DFT results

crystal, symmetry, functional, result, experimental value
monoclinic Fe5Pd7 intermetallic, "C2/m, No. 12", r²SCAN, mass density 10.12 g cm⁻³; E_hull (compound itself excluded from the hull) 32 meV per atom; atomisation energy per atom 4.44 eV atom⁻¹; electronic DOS g(EF) 0.64 per eV per atom, -
monoclinic barium iridium oxide (Ba2Ir3O8), "C2/m, No. 12", r²SCAN, mass density 8.27 g cm⁻³; E_hull (compound itself excluded from the hull) 42 meV per atom; atomisation energy per atom 5.29 eV atom⁻¹, -
AgCu2SbS4, I-4, r2SCAN+rVV10, mass density 4.90 g cm⁻³; E_hull (compound itself excluded from the hull) 38 meV per atom; atomisation energy per atom 3.56 eV atom⁻¹, -
Sr3Ga2P4, Pnnm, r2SCAN+rVV10, mass density 3.92 g cm⁻³; E_hull (compound itself excluded from the hull) 25 meV per atom; atomisation energy per atom 3.93 eV atom⁻¹, "Sr3Ga2P4 (monoclinic, C2/c): density 3.931 g/cm³ (single crystal, 200 K, X-ray density)"
cubic zirconium palladium oxide (Zr4Pd2O), "Fd-3m, No. 227", GGA-PBEsol, mass density 8.31 g cm⁻³; E_hull (compound itself excluded from the hull) 4 meV per atom; electronic DOS g(EF) 1.10 per eV per atom, -
trigonal Cd5Se4S, "P3m1, No. 156", r²SCAN, mass density 5.37 g cm⁻³; E_hull (compound itself excluded from the hull) 5 meV per atom; atomisation energy per atom 2.61 eV atom⁻¹, -
hexagonal AcRh6Sn4 intermetallic, "P-6m2, No. 187", r²SCAN, mass density 10.62 g cm⁻³; E_hull (compound itself excluded from the hull) 3 meV per atom; atomisation energy per atom 5.05 eV atom⁻¹; electronic DOS g(EF) 0.37 per eV per atom, -
tetragonal SiS2, "P4_2/nmc, No. 137", r2SCAN+rVV10, mass density 2.45 g cm⁻³; E_hull (compound itself excluded from the hull) 56 meV per atom; atomisation energy per atom 4.35 eV atom⁻¹, "SiS2 (Ibam): density 2020 kg/m³, or 2.02 g/cm³ (298 K), cohesive energy 4.21 eV per atom (heats of formation)"
orthorhombic calcium nickel oxide (CaNi4O6), "Cmcm, No. 63", r2SCAN+rVV10, mass density 5.81 g cm⁻³; E_hull (compound itself excluded from the hull) 43 meV per atom; atomisation energy per atom 5.08 eV atom⁻¹; electronic DOS g(EF) 0.28 per eV per atom, -
Hg2Ni2OF6, Fd-3m, r²SCAN, mass density 7.78 g cm⁻³; E_hull (compound itself excluded from the hull) -46 meV per atom; atomisation energy per atom 3.47 eV atom⁻¹, -
Rb2S, Pnma, vdW-DF-cx, mass density 3.29 g cm⁻³; E_hull (compound itself excluded from the hull) -371 meV per atom, Rb2S (Fm-3m): density 2.912 g/cm³ (298 K)
trigonal potassium barium bismuth oxide (K2BaBi3O9), "P-3m1, No. 164", r²SCAN, mass density 7.15 g cm⁻³; E_hull (compound itself excluded from the hull) 0 meV per atom; atomisation energy per atom 3.92 eV atom⁻¹; electronic DOS g(EF) 0.05 per eV per atom, -
double perovskite Ca3TeO6, -, r²SCAN, mass density 4.40 g cm⁻³; E_hull (compound itself excluded from the hull) -72 meV per atom; atomisation energy per atom 5.17 eV atom⁻¹, -
rhombohedral scandium zirconium oxide (Sc2Zr5O13), "R3, No. 146", r²SCAN, mass density 5.45 g cm⁻³; E_hull (compound itself excluded from the hull) 38 meV per atom; atomisation energy per atom 7.40 eV atom⁻¹, Sc2Zr5O13 (R-3): density 5420 kg/m³
CaY2BeO5, Pna21, r²SCAN, mass density 5.08 g cm⁻³; E_hull (compound itself excluded from the hull) 27 meV per atom; atomisation energy per atom 6.65 eV atom⁻¹, -
TaNbO2N2, C2/m, r²SCAN, mass density 6.84 g cm⁻³; E_hull (compound itself excluded from the hull) 41 meV per atom; atomisation energy per atom 6.98 eV atom⁻¹, -
trigonal tantalum niobium gallium carbide (TaNb3Ga2C2), "P3m1, No. 156", r²SCAN, mass density 8.99 g cm⁻³; E_hull (compound itself excluded from the hull) 5 meV per atom; atomisation energy per atom 6.60 eV atom⁻¹; electronic DOS g(EF) 0.42 per eV per atom, -
monoclinic yttrium platinum oxide (Y5Pt2O12), "C2/m, No. 12", r²SCAN, mass density 6.77 g cm⁻³; E_hull (compound itself excluded from the hull) 33 meV per atom; atomisation energy per atom 6.27 eV atom⁻¹; electronic DOS g(EF) 0.29 per eV per atom, -
monoclinic Zn3SeS2, "Cc, No. 9", r2SCAN+rVV10, mass density 4.62 g cm⁻³; E_hull (compound itself excluded from the hull) 6 meV per atom; atomisation energy per atom 3.24 eV atom⁻¹, -
monoclinic copper platinum selenide (CuPt2Se4), "P2/m, No. 10", r2SCAN+rVV10, mass density 8.96 g cm⁻³; E_hull (compound itself excluded from the hull) 18 meV per atom; atomisation energy per atom 4.25 eV atom⁻¹, -
rhombohedral Li8In3 intermetallic, "R-3m, No. 166", r2SCAN+rVV10, mass density 3.32 g cm⁻³; E_hull (compound itself excluded from the hull) 6 meV per atom; atomisation energy per atom 2.19 eV atom⁻¹; electronic DOS g(EF) 0.36 per eV per atom, -
tetragonal GaCrSbO6, "P4_2nm, No. 102", r2SCAN+U, mass density 6.07 g cm⁻³; E_hull (compound itself excluded from the hull) 27 meV per atom, -
orthorhombic CsTl3Sn intermetallic, "Cmcm, No. 63", r2SCAN+rVV10, mass density 8.20 g cm⁻³; E_hull (compound itself excluded from the hull) 23 meV per atom; atomisation energy per atom 2.39 eV atom⁻¹; electronic DOS g(EF) 0.43 per eV per atom, -
HfTi6Sn4, R-3m, r²SCAN, mass density 7.33 g cm⁻³; E_hull (compound itself excluded from the hull) 14 meV per atom; atomisation energy per atom 4.71 eV atom⁻¹; electronic DOS g(EF) 0.60 per eV per atom, -
Sc2V3O8, C2/m, r²SCAN, mass density 4.37 g cm⁻³; E_hull (compound itself excluded from the hull) 6 meV per atom; atomisation energy per atom 6.55 eV atom⁻¹, -
tetragonal silver zinc aluminum selenide (AgZn2AlSe4), "I-42m, No. 121", r2SCAN+rVV10, mass density 5.17 g cm⁻³; E_hull (compound itself excluded from the hull) 10 meV per atom; atomisation energy per atom 3.40 eV atom⁻¹, -
tetragonal Ca4SiAs, "I4mm, No. 107", r2SCAN+rVV10, mass density 2.67 g cm⁻³; E_hull (compound itself excluded from the hull) 102 meV per atom; atomisation energy per atom 3.56 eV atom⁻¹; electronic DOS g(EF) 0.16 per eV per atom, -
orthorhombic zinc tungsten nitride (Zn3WN4), "Pmn2_1, No. 31", r2SCAN+rVV10, mass density 7.50 g cm⁻³; E_hull (compound itself excluded from the hull) -172 meV per atom; atomisation energy per atom 4.53 eV atom⁻¹, -
karrooite (MgTi2O5), "Cmcm, No. 63", r²SCAN, mass density 3.67 g cm⁻³; E_hull (compound itself excluded from the hull) -2 meV per atom; atomisation energy per atom 6.43 eV atom⁻¹, density 3.58 g/cm³
rhombohedral ScNbNi2Sn2 intermetallic, "R3m, No. 160", r²SCAN, mass density 7.48 g cm⁻³; E_hull (compound itself excluded from the hull) -105 meV per atom; atomisation energy per atom 4.96 eV atom⁻¹, -
cubic HoCu2In intermetallic, "Fm-3m, No. 225", r2SCAN+rVV10, mass density 9.76 g cm⁻³; E_hull (compound itself excluded from the hull) 30 meV per atom; electronic DOS g(EF) 0.32 per eV per atom, -
Ti3P-type Nb3Si, P42/n, r²SCAN, mass density 7.49 g cm⁻³; E_hull (compound itself excluded from the hull) 11 meV per atom; atomisation energy per atom 6.47 eV atom⁻¹; electronic DOS g(EF) 0.60 per eV per atom, density 7.53 g/cm³ (Ti3P type)